substitutional fluorine impurity (F_O) in amorphous InGaZnO4, oxygen site, original nearest neighbors: Ga 1.83 Å, In 2.11 Å, In 2.18 Å, In 2.27 Å by r²SCAN (remark: a learned potential made the glass; not checked against measurements; one site in one model; in a larger cell the conduction band may take its electrons; includes a lasting rearrangement of the glass) → transition level below conduction band (+1/-1) -1.02 eV